Calculated properties

Crystal; Symmetry; Theory; Result
orthorhombic Sr5Sn2Bi6; Pbam; r²SCAN+rVV10; "average atomic basin volume of strontium from Bader analysis 21.6 Å³; average atomic basin volume of tin from Bader analysis 32.3 Å³; average atomic basin volume of bismuth from Bader analysis 49.4 Å³"
tetragonal TiRu5Ga4; P4/mmm; r2SCAN meta-GGA; "average atomic basin volume of titanium from Bader analysis 8.8 Å³; average atomic basin volume of ruthenium from Bader analysis 16.8 Å³; average atomic basin volume of gallium from Bader analysis 11.0 Å³"